Q: What does the relaxation of a second structure type (r²SCAN) give for NaCaSb (space group Pnma)?
A: The DFT bandgap difference (half-Heusler minus original structure) is 0.42 eV and the volume change on transformation to the half-Heusler structure is 14.3 %.

Q: What does the relaxation of a second structure type (r²SCAN) give for RbNaO (space group P4/nmm)?
A: The DFT bandgap difference (half-Heusler minus original structure) is -1.13 eV and the volume change on transformation to the half-Heusler structure is 15.5 %.